1. w-indium nitride: PBEsol (remark: the host's gap nearly or wholly closes in this functional) harmonic indium–nitrogen stretch constant for the 4 closest nitrogen atoms 6.8 eV/Å²